Simulation summary

F1 Se1 Y1 (space group R-3m) by r²SCAN+rVV10 → magnetic moment per atom 0.00 μB per atom
In1 Mg1 Pt1 (space group P6_3/mmc) by DFT-r2SCAN → magnetic moment per atom 0.00 μB per atom